Crystal & Space group & System & lab value & Theory & Remark & Result \\
\hline
wurtzite HgTe & P63mc & on the lattice of CdTe & unstrained HgTe (F-43m): bulk modulus 47.59 GPa & SevenNet-l3i5 (machine-learned potential) & - & bulk modulus 36 GPa \\
gallium monoselenide & - & sheet, +3% uniaxial strain in its plane, at right angles to a shortest lattice vector, other dimensions held & - & HSE06@PBE & - & electron affinity 4.01 eV \\
ordered Cd0.5Zn0.5WO4 & #3 & - & - & DFT-PBE & - & calculated band gap 2.89 eV \\
ScInBi2O6 & R3 & +2.25% shear strain between [0001] and [11-20] & - & GLLB-SC & - & calculated smallest direct gap 5.290 eV \\
ordered In0.5Ga0.5Se & #187 & - & - & PBE+D3(BJ) & - & volume 26.8 Å³/atom \\
ordered In0.25Ga0.75S & #156 & - & - & PBE+D3(BJ) & - & electron effective mass 0.18 m_e \\
PtCo2Mn3Ge6 & #65 & - & - & DFT-r2SCAN & - & density of states within about 0.4 eV of the Fermi level 0.381 states/eV per atom; spin polarisation near the Fermi level -6.13 %; largest spin moment on one atom 2.380 μB \\
wurtzite mercury(II) selenide & #186 & - & - & DFT-PBEsol & - & lowest optical phonon at the zone centre (negative if imaginary) 20.34 cm⁻¹ \\
NbTi3HfN5 & #160 & - & - & DFT-PBE & - & density of states within about 0.2 eV of the Fermi level 0.411 states/eV per atom \\
Pb6C5Ge & #146 & - & - & DFT (LDA) & doubtful: it includes the strain energy of another functional's geometry & formation energy 1.41 eV/atom \\
BiTlSSe & #123 & - & - & DFT-r2SCAN & doubtful & density of states within about 0.2 eV of the Fermi level 0.383 states/eV per atom; mean Fermi velocity 4.395 10⁵ m/s \\
ZnAu2 & #227 & - & - & DFT-r2SCAN & - & volume 18.9 Å³/atom \\
ordered Ge0.5Sn0.5S0.5Se0.5 & #160 & - & - & DFT-PBEsol & - & lattice constant a 3.978 Å; lattice constant c 19.88 Å; density 5.530 g/cm³; mean distance to the nearest neighbour 2.729 Å; shortest distance from Ge to its first shell of neighbours 2.704 Å; longest distance from Ge to its first shell of neighbours 2.831 Å \\
ReMo3S8 & #6 & +0.8% biaxial strain in the (001) plane & - & GFN1-xTB (tight binding) & doubtful: it relaxed to a cell whose proportions differ from the given one's by over 8% & density of states within about 0.4 eV of the Fermi level 0.232 states/eV per atom; energy relative to the unstrained cell 1.210 meV/atom; mean in-plane stress, positive in tension 1.410 GPa \\
Ni3Pd2Co & #38 & - & - & DFT-PBE & - & longest distance from Pd to its first shell of neighbours 2.672 Å \\
GeSi2O6 & #5 & +0.5% uniaxial strain along [010] & - & DFT-PBE & - & longest distance from O to its first shell of neighbours 1.754 Å; mean transverse strain -0.062 % \\